Simulation summary

ωB97M-V/SMD//B3LYP-D4 with no outer waters predicts that aqueous [Co(H2O)6]³⁺ (octahedral, singlet) has a lowest Wiberg bond order from Co to water of 0.36 and a highest Wiberg bond order from Co to water of 0.37.